Simulation summary

Calculations on an O atom (neighbours In at 2.06 Å (which has 6 O), In at 2.07 Å (5 O), In at 2.18 Å (6 O)) in amorphous In-Ga-Zn oxide (In:Ga:Zn = 4:1:1) (defect-free, quenched sample 1, 1 eV broadening, energy scale calibrated to ZnO's measured peak) with r²SCAN with a full core hole (remark: such values missed their lab check; a learned potential made the glass) yield an onset of the O K-edge absorption (where the cross-section reaches 0.25 Mb) of 531.05 eV, a centroid of the O K-edge absorption (over 528 to 548 eV) of 538.29 eV, a peak energy of the O K-edge absorption (1st of 3 peaks) of 533.2 eV, a peak energy of the O K-edge absorption (2nd of 3 peaks) of 537.3 eV and a peak energy of the O K-edge absorption (3rd of 3 peaks) of 540.3 eV.
Calculations on a C atom (in CO; bonded to O, and to Si of the surface) of reacted W(CO)6 (split into C5O5W (on Si) and CO (on Si)) on clean Si(100)-p(2×2) surface with asymmetric dimers (surface concentration Γ = 0.85 nm⁻²) with PBEsol ΔSCF on r²SCAN+rVV10 geometries (remark: its lab check passed, but had no case like this; other products may be lower; less sure, as electrons probably drifted into a level that the hole pulls down) yield a core-level C 1s binding energy (from the vacuum level of the adsorbate-free surface, calibrated to one measured line) of 291.51 eV.
With HSE06 ΔSCF on r²SCAN geometries, we obtain for an O atom (neighbours Ga at 1.89 Å (which has 4 O), Zn at 2.02 Å (4 O), In at 2.24 Å (6 O), In at 2.42 Å (5 O); 2.7 Å from the defect) at an O vacancy (charge 0; the missing O was bonded to 4 In; nearest metals In at 1.7 Å, In at 1.9 Å, In at 2.1 Å, In at 2.6 Å and Zn at 3.2 Å) in amorphous In-Ga-Zn-O (In:Ga:Zn = 5:1:3) (remark: not checked against measurements; a learned potential made the glass; it may ionize in a larger cell) a core-level O 1s binding-energy shift (relative to its element's mean in the defect-free film) of -0.12 eV.
With r2SCAN, we obtain for interstitial C at the asymmetric 40.5° grain boundary (5 -14 3)/(-5 -13 6) (Σ23) in bcc Mo (site ranked 69 of 82 from the most stable by a learned potential, 0.66 solute atoms per nm²) (remark: not checked against measurements) a segregation energy from its most stable site in bulk Mo (negative if bound) of -0.17 eV.
With rev-vdW-DF2//r²SCAN+rVV10, we obtain for the reaction O-H* + Hf(NEtMe)4 → O-Hf(NEtMe)3* + HNEtMe (Hf(NEtMe)4 = tetrakis(ethylmethylamido)hafnium) on hydroxylated m-ZrO2(-111) with 4.5 bridging OH/nm² (1.33 nm² surface unit cell) (remark: not checked against measurements) a reaction energy (from the separated reactants to the adsorbed products) of -3.88 eV, a reaction energy (from the separated reactants to the separated products) of -2.66 eV and a desorption energy of the gaseous product of 1.22 eV.
With r²SCAN+rVV10, we obtain for O3/NiSi(010), clean surface, Pnma setting (b shortest) (non-dissociative adsorption, θ = 0.89 nm⁻²) (remark: the thin slab distorts; the surface is metastable, as it has a lower form; at best metastable, as a reacted form is lower in r2SCAN+rVV10) a deformation energy of the surface of 0.15 eV, a deformation energy of the adsorbate of 1.56 eV, an interaction energy of the deformed adsorbate and surface of -6.95 eV, a nonlocal dispersion term of the adsorption energy of -0.21 eV, a zero-point energy change on adsorption of 0.03 eV and a highest harmonic wavenumber of the adsorbate of 823 cm-1.
With LAK on r²SCAN geometries, we obtain for a Ga atom (bonded to 4 O; 2.52 Å from the defect) at interstitial H (charge -1; as H on metal; nearest metals Zn at 1.7 Å, In at 2.0 Å, Ga at 2.5 Å, Zn at 3.0 Å and In at 3.1 Å) in amorphous In-Ga-Zn oxide (In:Ga:Zn = 4:2:3) (remark: such values missed their lab check; a learned potential made the glass; usually not the lowest form at this charge; includes a lasting rearrangement of the glass) a quadrupole coupling C_Q of ⁷¹Ga of -8.3 MHz.
With PBEsol, we obtain for HfO2:Yb (Pca2₁, 6.25% cation-site substitution, 1.56% of O sites vacant for charge balance) (stress-free, one Hf30Yb2O63 SQS, monodomain, 1 = long axis, 3 = polarization direction with fluorite as the nonpolar reference) (remark: not checked against measurements) an elastic constant C11 of 375 GPa, an elastic constant C22 of 383 GPa, an elastic constant C33 of 380 GPa, an elastic constant C23 of 129 GPa, an elastic constant C13 of 119 GPa and an elastic constant C12 of 150 GPa.
With r2SCAN, we obtain for an interstitial Al atom in OSG (SiCOH) with two methyl groups per three Si atoms (q = +1, average of the lowest-energy sites of the cells) (remark: the glass is a bond-switching model) a Bader charge of Al of 2.46 e and a net spin moment of 0 μB.
Calculations on interstitial C (C_i) in cobalt silicide CoSi [P2_13] (C at its preferred site, with 2 Si and 3 Co in its coordination shell) with r2SCAN yield a vibrational energy ħω of C in the fixed host (lowest of three modes) of 66 meV, a vibrational energy ħω of C in the fixed host (middle of three modes) of 81 meV and a vibrational energy ħω of C in the fixed host (highest of three modes) of 122 meV.
With r2SCAN, we obtain for an O atom (bonded to 3 In; 2.91 Å from the defect) at an O vacancy holding one H (charge +1; as H on metal; the missing O was bonded to 4 In; nearest metals In at 2.2 Å, In at 2.3 Å, In at 2.5 Å, In at 2.7 Å and Zn at 2.9 Å) in In-Zn-O in the amorphous phase (In:Zn at. ratio 5:1) (remark: not checked against measurements; a learned potential made the glass; without the cell's charged background, about 0.2 eV higher per unit of positive charge; with the core hole its sign may differ) an initial-state O 1s binding-energy shift (relative to its element's mean in the defect-free film) of -0.54 eV and an initial-state O 1s binding-energy shift (relative to the same atom without the defect) of 0.01 eV.
Calculations on Ge on C's site next to a vacancy of C in C [Fd-3m] (in the lowest form on its migration path) with r2SCAN (remark: this method missed its lab check) yield a relaxation volume (charge -2, Fermi level at the valence band top) of 5.8 Å³ and a relaxation volume (charge -2, Fermi level at the conduction band bottom) of 4.1 Å³.
Calculations on an isolated pair of neutral Nb and Cs atoms (lowest electronic state found, positive if the Cs end is positive) with scalar-relativistic r²SCAN yield a dipole moment (1.4 Å apart) of 0.02 D, a dipole moment (1.5 Å apart) of 0.07 D, a dipole moment (1.6 Å apart) of 0.22 D, a dipole moment (1.8 Å apart) of 0.83 D, a dipole moment (2 Å apart) of 1.86 D and a dipole moment (2.2 Å apart) of 5.84 D.
Calculations on the removal of one surface atom as RuO2Cl2(g) on Ru(0001), with a quarter layer of O in hcp hollows (2×2), after adsorbing 7.9 Cl per nm² (1.01 nm² cell) with r²SCAN+rVV10 (remark: not checked against measurements; an upper bound) yield a removal energy (at the easiest site found, with any ligands taken from the surface) of 6.73 eV.
With PBE0-D3(BJ), we obtain for gaseous [Sr(acac)2]2 (acac: acetylacetonato) a shortest Sr-O distance (centre to ligand) of 2.396 Å, a longest Sr-O distance (centre to ligand) of 2.582 Å, an intrinsic atomic orbital charge on the central Sr of 1.80 e, a Bader charge on the central Sr of 1.69 e and a distance between the two central atoms of 3.611 Å.
With PBEsol, we obtain for HfO2:La (Pca2₁, 12.5% cation-site substitution, 3.12% of O sites vacant for charge balance) (biaxially strained (0%) (111) film, one Hf28La4O62 special quasi-random supercell, monodomain state, direction 1 the long axis and direction 3 the polar axis, with P measured from fluorite) (remark: not checked against measurements) an elastic constant C44 of 71 GPa, an elastic constant C55 of 59 GPa and an elastic constant C66 of 83 GPa.
Calculations on the reaction Mo(HN(CH3)2)(N(CH3)2)3(NH)* → Mo(N(CH3)2)3(NH)* + HN(CH3)2* on Mo/N-terminated β-Mo2N(001) with rev-vdW-DF2 (remark: this method missed its lab check; the barrier may be too low, as DFT didn't follow the whole path; a much lower path may exist; the saddle is mainly another motion than the bond's breaking) yield an activation barrier from the adsorbed reactant of 1.85 eV.
With PBEsol on r²SCAN geometries, we obtain for Zr on Ta's site in amorphous Ru50Ta50 (mean over sites) (remark: the same calculation in r2SCAN missed its lab check; a learned potential made the glass; only 2 sites gave a value; sites were chosen for an easy hop of the host's atom) an activation energy of the vacancy hop relative to Ta's own (barrier difference less binding) of -0.56 eV.
With LC-ωPBE-D3(BJ)/SMD//B3LYP-D4, we obtain for the HF-promoted aqueous hydrolysis of SiH3-F at the Si-F bond (3 added explicit waters, c(etchant) = 1 mol/L, along the associative path) (remark: this method missed its lab check; no saddle was found, so a constrained structure stands in for it) a Gibbs energy of the first transition state relative to the separated reactants (Si-O forms, 25 °C) of 27.6 kJ/mol.
Calculations on an O atom (bonded to 2 In, 1 Ga and 1 Zn; 3.57 Å from the defect) at an O vacancy holding two H (charge 0; as two H on metals; the missing O was bonded to 1 In, 1 Ga and 2 Zn; nearest metals In at 1.9 Å, Ga at 2.0 Å, Zn at 2.1 Å, Zn at 2.2 Å and Zn at 3.6 Å) in amorphous In-Ga-Zn-O (In:Ga:Zn = 2:1:1) with r2SCAN (remark: not checked against measurements; a learned potential made the glass; with the core hole its sign may differ) yield an initial-state O 1s binding-energy shift (relative to its element's mean in the defect-free film) of 0.12 eV and an initial-state O 1s binding-energy shift (relative to the same atom without the defect) of -0.01 eV.
With ωB97M-V without VV10//ωB97X-D3(BJ), we obtain for gaseous Zr(SH)3 (name: tris(sulfanyl)zirconium) (remark: not checked against measurements) a mean static electronic polarizability of 17.0 Å³.
Calculations on interstitial Cu in Cu3Al [Pmmn] (with the a axis shorter than b) with r²SCAN + dilute-defect thermodynamics (remark: not checked against measurements; a host atom left its site as it relaxed) yield an effective formation energy at low temperature (stoichiometric crystal) of 3.39 eV.
With ωB97M-V/SMD//B3LYP-D4, we obtain for the aqueous cleavage of the Si-O bond of SiH3-OSiH3 (a cluster model of hydrogen silsesquioxane) by HF with H3O⁺ (3 further explicit waters, etchant at 1 mol/L, its parts already together, associative path) (remark: this method missed its lab check) a gas-phase electronic part of the Gibbs energy barrier at 25 °C of 17.0 kJ/mol, a continuum solvation part of the Gibbs energy barrier at 25 °C of -24.8 kJ/mol, a zero-point part of the Gibbs energy barrier at 25 °C of 13.8 kJ/mol, a thermal enthalpy part of the Gibbs energy barrier at 25 °C of 1.1 kJ/mol and an entropic (-TΔS) part of the Gibbs energy barrier at 25 °C of 48.1 kJ/mol.
Calculations on reacted RuO4 (turned into CH3O4Ru (with CH3 from the slab, on Si)) on α-cristobalite SiO2 (101) with a trimethylsiloxy grafting density of 2.4 nm⁻² and a surface OH density of 2.4 nm⁻² (surface concentration Γ = 0.61 nm⁻²) with r²SCAN on r²SCAN+rVV10 geometries (remark: one of several forms of this termination; other products may be lower) yield a shift of the vacuum level by the adsorbate (relative to the adsorbate-free surface) of 0.03 eV.